DFT results

We ran PBEsol+D3(BJ) on trigonal CsSnSbBr$_{6}$ (No. 149) and found that its ε$_{∞}$ (isotropic average) is 3.710 and its polarization-averaged long-wavelength refractive index is 1.926.

We ran DFT-r2SCAN on MgNb2O6 (C2/m) (remark: doubtful: the cells may differ in a second way, such as a distortion that only some of them made, so their differences needn't come from the stated change) and found that its ε$_{∞}$ (isotropic average) is 4.125.